DFT results

## CuPt2 (Cmcm)
rMS-RPBEl results
density of states N(E) averaged over approximately E_F ± 0.2 eV: 0.968 states/eV per atom

## AlGaMn2Rh2Ti2 (P-4m2)
PBEsol+DMFT results
largest long-lived d-shell local moment in the paramagnetic state: 1.357 μ_B
largest instantaneous d-shell moment m_inst: 2.248 μ_B

## MgRh6SiAs3 (P-6m2), neutral Si-on-As antisite, 33-atom cell
HSE results
density of states N(E) averaged over approximately E_F ± 0.4 eV: 0.304 states/eV per atom

## BaAu2Sn2 (P4/nmm), (100) surface, 9.5 Å film
LDA results
vacuum work function: 3.63 eV

## Ge3Se2Te (010) surface (P21/m), d_slab = 10.1 Å
HISS results
calculated lowest direct bandgap: 1.063 eV

## CeNiZn (P-62m), (10-10) surface, 17.8 Å film
GGA-PBEsol results
mean distance to the closest neighbouring atom: 2.620 Å
film thickness measured between the outermost atomic centers: 16.56 Å
minimum interatomic distance: 2.477 Å

## ordered Pt3Si0.75Ge0.25 (Cm)
r²SCAN results
mean atomic volume: 15.1 Å3/atom

## Pb4Sn2S3Se3 (P1)
GGA-PBEsol results
cell parameter a: 4.197 Å
lattice parameter b: 7.288 Å
cell length c: 11.14 Å

## MnSiSm (100) surface (P4/nmm), d_slab = 3.9 Å
PBEsol+DMFT results
remark: 4f levels left out
calculated electronic band gap: 0.00 eV

## Pd6Sb2Si (10-10) surface (P-62m), d_slab = 6.0 Å
LDA results
density of states N(E) averaged over approximately E_F ± 0.2 eV: 0.513 states/eV per atom

## PtTi2 (I4/mmm)
EAM (force field) results
mean atomic volume: 16.9 Å3/atom

## CoIrTa (P63/mmc)
r²SCAN results
density of states N(E) averaged over approximately E_F ± 0.2 eV: 0.697 states/eV per atom

## Ru2SiW (110) surface (P4/mmm), d_slab = 8.1 Å
GGA-PBEsol results
density of states N(E) averaged over approximately E_F ± 0.2 eV: 0.772 states/eV per atom

## GaIn3Se3Te (R3m), point defect Sn_Ga, site fraction 1/4
optPBE-vdW results
remark: doubtful: the moment doesn't fit the electron count, so bands are partly filled on this k-mesh
total magnetization of the cell: 0.692 μ_B
max. atomic spin moment m_s: 0.112 μ_B

## Mg5MnPt6 (Immm), neutral Pt vacancy (next to 7 Mg, 1 Mn and 4 Pt), 24-atom cell, from the pure elements
r²SCAN+rVV10 results
remark: doubtful: it includes the strain energy of another functional's geometry
formation enthalpy: 2.15 eV

## O6RuTeTl (P312)
HSE12 results
max. atomic spin moment m_s: 1.220 μ_B